3C-SiC (F-43m), Mn on Si's site, charge +1, 2 unpaired electrons, no free-carrier scattering, 1e20 defects/cm³ | PBEsol (partly with r2SCAN force constants) + T-matrix and Boltzmann transport (remark: the same calculation in r2SCAN missed its lab check on dopants that give free carriers; leaves out scattering by the defect's spin or reorientation; may not be converged in the phonon mesh; from a small supercell, whose images affect the defect strongly) | lattice thermal conductivity at room temperature with defect scattering from the mass difference only: 310 W m-1 K-1